First-principles data

Zr5Si2As (Fmmm) was studied in OFR2, where its density of states within about 0.4 eV of the Fermi level equals 0.830 states/eV per atom.
Within r²SCAN+rVV10, a neutral vacant Te site (Va<sub>Te</sub>) (site 1 of 4) in SnGe<sub>6</sub>Se<sub>3</sub>Te<sub>4</sub> (Cm, no. 8) (42-atom cell, from the pure elements) is found to have a formation energy of 2.51 eV.
The (010) surface of Ag2InSe2S (Cc) (18.7 Å film) was studied in r²SCAN+D3(BJ)-ATM, where its density of states within about 0.2 eV of the Fermi level equals 0.630 states/eV per atom.
Mo<sub>4</sub>C<sub>3</sub> (R3m, no. 160) was studied in PBEsol (remark: doubtful: the average over energy may be far from the value at the Fermi level itself, and can even change the other way), where its density of states within about 0.4 eV of the Fermi level equals 0.556 states/eV per atom.
Within MS1, a Si dopant on a N site (Si<sub>N</sub>) (site 1 of 3) in InGa<sub>5</sub>N<sub>3</sub>As<sub>3</sub> (P3m1, no. 156) (1 in 12) (remark: doubtful: it includes the strain energy of another functional's geometry) is found to have a substitution energy of 1.29 eV.
Within HISS, C40 TiSi<sub>2</sub> (P6<sub>2</sub>22, no. 180) is found to have a calculated band gap of 0.00 eV. As measured, TiSi2 (ε) has a band gap of 0 eV (metallic, no gap).
An Al dopant on a vanadium site (Al<sub>V</sub>) in 1T-VSe<sub>2</sub> (1 in 9) was studied in r²SCAN+D3(BJ), where its density of states within about 0.4 eV of the Fermi level equals 0.501 states/eV per atom, its spin polarisation near the Fermi level equals 65.25 %, its net spin moment of the cell equals 8.159 μB and its largest spin moment on one atom equals 1.375 μB.
Within r²SCAN, ordered Hg<sub>0.4</sub>Zn<sub>0.3</sub>Cd<sub>0.3</sub>S<sub>0.6</sub>Te<sub>0.4</sub> (Cm, no. 8) is found to have a density of 6.192 g/cm³, a mean distance to the nearest neighbour of 2.514 Å, a lattice constant a of 35.04 Å, a lattice constant b of 4.226 Å, a lattice constant c of 7.396 Å and a β of the conventional cell of 93.52 °.
A neutral vacant Ge site (Va<sub>Ge</sub>) in Ti<sub>6</sub>Ge<sub>2</sub>Si (P31m, no. 157) (54-atom cell) was studied in MS-B86bl, where its density of states within about 0.4 eV of the Fermi level equals 0.749 states/eV per atom.
A neutral vacant Pt site (Va<sub>Pt</sub>) in W<sub>3</sub>Ru<sub>3</sub>Pt<sub>2</sub> (Pmmm, no. 47) (32-atom cell) was studied in r²SCAN+SOC, where its density of states within about 0.4 eV of the Fermi level equals 0.652 states/eV per atom.
Within r²SCAN, the (100) surface of CsK2AsO4 (I-42m) (12.7 Å film) is found to have a calculated band gap of 3.73 eV.
Within PBEsol, Cu4Hg2Sn2SeSTe6 (Cm) is found to have a volume of 27.7 Å³/atom.
Within HSE06, a neutral La vacancy in La2ScPd4Si3 (P-4m2) (30-atom cell) is found to have a density of states within about 0.4 eV of the Fermi level of 0.454 states/eV per atom.
the YScSi (001) surface (I4/mmm, no. 139) (7.6 Å film) was studied in MS1, where its calculated band gap equals 0.00 eV.
Within LDA, LaYBi<sub>2</sub> (R-3m, no. 166) is found to have a volume of 31.9 Å³/atom.
The (0001) surface of Au2ZnGa2 (P-3m1) (5.3 Å film) was studied in PBEsol, where its density of states within about 0.2 eV of the Fermi level equals 0.503 states/eV per atom.
A neutral vacant Y site (Va<sub>Y</sub>) (site 1 of 2) in Y<sub>6</sub>As<sub>5</sub>S (C2/m, no. 12) (36-atom cell) was studied in HISS, where its density of states within about 0.4 eV of the Fermi level equals 0.052 states/eV per atom.
the B<sub>3</sub>P<sub>2</sub>As (11-20) surface (P3m1, no. 156) (6.5 Å film) was studied in HSE06, where its calculated band gap equals 1.37 eV.
Y<sub>2</sub>IrGe (P2<sub>1</sub>/m, no. 11) was studied in PET-OMAD-S (machine-learned potential), where its shear modulus (Hill average) equals 32.44 GPa, its Young's modulus (Hill average) equals 87.18 GPa, its Poisson's ratio (Hill average) equals 0.344, its longitudinal speed of sound in a polycrystal equals 4.008 km/s, its transverse speed of sound in a polycrystal equals 1.956 km/s and its elastic Debye temperature equals 234.7 K.
Within WC, Cu<sub>2</sub>Al (Cmcm, no. 63) is found to have a density of states within about 0.2 eV of the Fermi level of 0.273 states/eV per atom.
Within r²SCAN, the LaLuO<sub>3</sub> (11-20) surface (P3m1, no. 156) (3.7 Å film) is found to have an electron affinity of 1.32 eV.
PdPtNi2GeTi (P4mm) was studied in PBEsol, where its volume equals 13.7 Å³/atom.
A Ni dopant on a Si site (Ni<sub>Si</sub>) in Si<sub>2</sub>CN<sub>4</sub> (Aea2, no. 41) (25% Ni) was studied in DD-r²SCANH (remark: doubtful: the run may have ended in a false, metastable or unconverged electronic or spin state), where its net spin moment of the cell equals 2 μB.
S substituting for Br in Fr2LuAgBr6 (I4/mmm) (1 in 18) was studied in SCAN+rVV10, where its net spin moment of the cell equals 1 μB and its largest spin moment on one atom equals 0.463 μB.